DFT results

Formula	Space group	Case	Theory	Remark	Substitution energy [eV]
TaSn4S6Se4	P3m1	Sb substituting for Sn (site 2 of 4), 1 in 12	rev-vdW-DF2	doubtful: it includes the strain energy of another functional's geometry	0.9
tetragonal Al2RuSc3	P4/mmm	iron substitutional on ruthenium, 1-in-4 replacement	r²SCAN	-	1.7
trigonal Hg3Cd3S4Te2	P3m1	arsenic substitutional on tellurium (site 1 of 2), 1-in-6 replacement	DFT-LDA	doubtful: it includes the strain energy of another functional's geometry	0.5
orthorhombic CdRb2Ge	Cmcm	silicon substitutional on germanium, 1-in-8 replacement	GGA-PBEsol	-	0.5
Sc4CNSe2	P2/m	Ti substituting for Sc (next to 2 C and 1 N), 1 in 16	GGA-PBEsol	-	0.6
monoclinic GeSi2O6	C2/c	gallium substitutional on germanium, 1-in-4 replacement	OFR2	doubtful: it includes the strain energy of another functional's geometry	1.9
trigonal ordered Pb2SnS1.5Te1.5	P3m1	gallium substitutional on tin (next to 3 S and 3 Te), 1-in-6 replacement	r²SCAN	-	0.5
rhombohedral In3Te4	R-3m	cobalt substitutional on indium (site 1 of 2), 1-in-12 replacement	HSE	doubtful: it includes the strain energy of another functional's geometry	1.4
rhombohedral Sc8CAs3S3	R-3m	germanium substitutional on arsenic, 1-in-6 replacement	GGA-PBEsol	-	1.3
monoclinic Zr5P2Se4	C2/m	scandium substitutional on zirconium (site 1 of 3), 1-in-15 replacement	rVV10	-	-0.6
CaSnO3	R-3	Ag substituting for Ca, 1 in 8	r²SCAN+D3(BJ)	-	7.5
trigonal Sn2Ge9Si	P3m1	antimony substitutional on germanium (site 7 of 9), 1-in-36 replacement	OFR2	doubtful: it includes the strain energy of another functional's geometry	0.5
rhombohedral AlMo2C	R3m	manganese substitutional on molybdenum (site 2 of 2), 1-in-14 replacement	HSE	doubtful	0.3
orthorhombic RhNb	Pmma	hafnium substitutional on niobium (site 2 of 2), 1-in-12 replacement	HSE	doubtful: the cells may differ in a second way, such as a distortion that only some of them made, so their differences needn't come from the stated change	-1.2
cubic Sn7Ru3	Im-3m	osmium substitutional on ruthenium, 1-in-12 replacement	r²SCAN+rVV10	-	0.8
Nb2WMo4	R3m	Sn substituting for Nb (site 1 of 2), 1 in 8	AM05	doubtful: it includes the strain energy of another functional's geometry	1.0
trigonal Zn8IrMg3	P3m1	manganese substitutional on magnesium (next to 4 Mg and 12 Zn), 1-in-9 replacement	GGA-PBEsol	-	0.5
trigonal Pd3HfTe7Se	P3m1	platinum substitutional on palladium (site 3 of 3), 1-in-9 replacement	MACE-MPA-0 (machine-learned potential)	doubtful: it includes the strain energy of another functional's geometry	-0.3
rhombohedral Ga2ZnAgSc4	R-3m	tantalum substitutional on scandium (8-fold site), 1-in-16 replacement	r²SCAN+D3(BJ)	-	1.7
SbTeBr	P3m1	As substituting for Te, 1 in 9	DFT-LDA	doubtful	0.9
sudovikovite (platinum diselenide)	-	gold substitutional on platinum, 1-in-9 replacement	DFT-LDA	doubtful: it includes the strain energy of another functional's geometry	1.1
RuB2	Pmmn	O substituting for B, 1 in 16	r²SCAN	-	0.5
orthorhombic CoMn2B2	Cmmm	nickel substitutional on cobalt, 1-in-6 replacement	optPBE-vdW	doubtful: it includes the strain energy of another functional's geometry	0.1
orthorhombic MoP2 (molybdenum diphosphide)	Cmc2_1	chromium substitutional on molybdenum, 1-in-12 replacement	optB86b-vdW	doubtful: it includes the strain energy of another functional's geometry	0.6
M-type gadolinium tantalate	-	lithium substitutional on tantalum, 1-in-4 replacement	GGA-PBEsol	-	12.2
monoclinic TeOSe	P2_1/m	antimony substitutional on selenium, 1-in-8 replacement	r²SCAN+D3(BJ)	-	1.3
hexagonal ordered TaW0.5Mo0.5S4	P-6m2	niobium substitutional on tungsten, 1-in-4 replacement	MS1	doubtful: it includes the strain energy of another functional's geometry	-1.0
trigonal ordered In0.5Ga0.5P0.75Sb0.25	P3m1	germanium substitutional on phosphorus (site 1 of 3), 1-in-12 replacement	GGA-PBEsol	doubtful	1.0
rhombohedral Cu4ZrMg3	R-3m	titanium substitutional on zirconium, 1-in-4 replacement	r²SCAN	-	0.3
SrCuO2	Cmcm	Ca substituting for Sr, 1 in 8	HSE	doubtful: the cells may differ in a second way, such as a distortion that only some of them made, so their differences needn't come from the stated change	-0.1
Sr2ZrPbO6	P21/c	Bi substituting for Zr, 1 in 4	GGA-PBEsol	-	7.8
orthorhombic SnSi3CGe3	Amm2	indium substitutional on silicon (4-fold site), 1-in-12 replacement	DFT-LDA	doubtful: it includes the strain energy of another functional's geometry	-0.8